Compound; Space group; System; Method; Remark; Result
rock-salt MgO; -; titanium–hydrogen complex (Ti_Mg–H_i), charge 0, spin 1/2, about Cs symmetry, nucleus: O with 1 H at 2.01 Å, 5 Mg at 2.01 to 2.26 Å and 1 Ti at 2.15 Å, 2.15 Å from the atom with the most spin, mean of 2 alike; HSE06 hybrid DFT; -; "a_iso(¹⁷O) 4.70 MHz; anisotropic part b of the ¹⁷O hyperfine interaction (A∥ = a_iso + 2b) -2.92 MHz; nuclear quadrupole coupling constant of ¹⁷O 1.74 MHz; electric field gradient asymmetry parameter 0.08; Voronoi atomic spin population ρ 0.011 electrons; s-orbital spin population in the atom's PAW sphere -0.001 electrons"
α-cristobalite SiO2(101) with 4.9 single silanols per nm²; -; "band of the Si-O stretch of OH bonded to Si (mixed with the motion of the slab's own bonds; 4 modes per cell) at the reacting site before the step Mg-O-H* + HfCl4 → Mg-O-HfCl3* + HCl (earlier: MgCp2 binds at O-H and loses Cp as CpH, then H2O replaces the grafted group's Cp with OH, releasing CpH), 1.6 nm² cell"; DFT (PBEsol); "not checked against measurements; other bonds also changed, which the equation doesn't show"; IR intensity per cell with the field normal to the surface 220 km/mol
cubic diamond (C); -; tin–hydrogen complex (Sn_C–H_i), charge +1, nearly C3v symmetry, local vibrational mode: the 2nd highest of 2, a bend or wag of H across its bond to C, 2-fold degenerate; r2SCAN meta-GGA; -; "harmonic frequency 1503 cm-1; harmonic mode frequency computed with fewer finite displacements for comparison across exchange-correlation functionals 1518 cm-1"
organosilicate glass (SiCOH) with CH2 as a quarter of its bridges (modelled as Si32C16O48H32); -; reaction Si-C + H2S → Si-SH + H-C of one molecule with one Si-C bond, at one 1.87 Å bond picked for a low transition state, with the attacked Si bonded to 2 O and 2 C, and the leaving C to 2 H and 2 Si at angles of 109°, 110° and 111° to the bond, at the transition state; r2SCAN+rVV10; the glass is a bond-switching model; "magnitude of the imaginary frequency with all other glass atoms fixed 312 cm-1; distance between the attacked Si and the leaving C 2.28 Å; Si–S_mol distance at the attacked Si 2.59 Å; distance of the transferred hydrogen atom from the molecule's sulfur atom 1.98 Å; distance between the leaving C and the transferred H 1.20 Å"
O vacancy capturing one H in amorphous In-Y-O (In:Y = 5:1); -; -; HSE06 (relaxed in HSE06); "a learned potential made the glass; not checked against measurements; leaves out levels buried in the valence band; some of its traps are shallow in r2SCAN, and may ionise in a larger cell"; standard deviation among sites of the filled Kohn-Sham defect level, charge state -1 0.27 eV
diamond cubic Si; Fd-3m; S on Si's site next to Se on Si's site, charge 0, C3v symmetry; r2SCAN meta-GGA; -; "mean bond length d_S–Si from the defect S to its 3 nearest Si atoms (64-atom host supercell, 1×1×1 k-mesh) 2.298 Å; total spin magnetic moment 0 μB"
AlN(0001) with 0.75 ML OH and 0.25 ML H2O on the top-layer Al sites; -; etch step *Al + *OH + HCl(g) → *Al-Cl + H2O(g) (HCl turning OH into H2O), 1.00 nm² cell; HSE06-D3(BJ)//r2SCAN+rVV10; "one edge is a state of the slab's back; other bonds change too; the polar slab has an unscreened field; the surface is metastable, as it has a lower form"; "calculated thin-slab E_gap incl. surface states after reaction and desorption of any volatile product 3.96 eV; highest occupied energy level of the slab relative to vacuum after the reaction step and removal of any gaseous product -7.74 eV; lowest unoccupied eigenvalue of the reacted slab, referenced to the vacuum level, with no gas-phase products present -3.78 eV"
CHCCHCHCHO adsorbate on Pt(111); -; -; RPBE//rev-vdW-DF2; the same calculation in rev-vdW-DF2 missed its lab check; "E_ads (negative if bound) -1.43 eV; formation energy relative to CH4(g), H2O(g) and H2(g) 8.07 eV"
reaction TaCp(NH)* → Ta(Cp)* + NH* on N-terminated ε-TaN(10-11); -; -; harmonic transition-state theory on RPBE//rev-vdW-DF2; no saddle was found on the path; "log10 of the forward rate coefficient in s⁻¹ at 200 °C 9.1; log10 of the forward rate coefficient in s⁻¹ at 300 °C 9.9; log10 of the forward rate coefficient in s⁻¹ at 400 °C 10.5; lg(k_rev/s⁻¹) at 300 °C, site-normalised, unit coverages 8.9"
conversion of adsorbed 1,3-cyclohexadiene into cyclo[CH2CHCHCHCHCH]* and H* on Ir(111) precovered with 2.9 PF3/nm²; -; 1.03 nm² cell, chd: 1,3-cyclohexadiene; harmonic transition-state theory on rev-vdW-DF2; "this method missed its lab check on clean surfaces' barriers; may be too fast, as any rise to the separated fragments isn't counted"; "log10 of the forward rate coefficient in s⁻¹ at 200 °C 7.8; log10 of the forward rate coefficient in s⁻¹ at 300 °C 8.7; log10 of the forward rate coefficient in s⁻¹ at 400 °C 9.4"
amorphous form of InGaZnO4; -; "O atom (bonded to 2 In and 1 Ga; 3.99 Å from the defect) at interstitial H (charge +1; as a hydroxyl; nearest metals Ga at 2.5 Å, Ga at 2.5 Å, In at 2.8 Å, In at 2.8 Å and Ga at 3.2 Å)"; LAK on r2SCAN geometries; "such values missed their lab check; a learned potential made the glass; includes a lasting rearrangement of the glass"; ¹⁷O NMR quadrupolar coupling parameter C_Q 4.85 MHz
hafnon (HfSiO4); -; titanium substituting for hafnium (Ti_Hf), charge -2, spin 1, about Cs symmetry, nucleus: Ti with 8 O at 2.12 to 2.71 Å, part of the defect and with the most spin; HSE06 hybrid DFT; "transition-metal guests' couplings missed their lab check; much of the isotropic part may be the PAW potential's error; the orbital term is left out, and may be large"; "smallest-magnitude principal value of the ⁴⁷Ti hyperfine tensor 35.1 MHz; intermediate-magnitude principal value of the ⁴⁷Ti hyperfine tensor 48.7 MHz; largest-magnitude principal value of the ⁴⁷Ti hyperfine tensor 49.9 MHz; core-polarization (CP) term of the ⁴⁷Ti contact hyperfine interaction 55.4 MHz"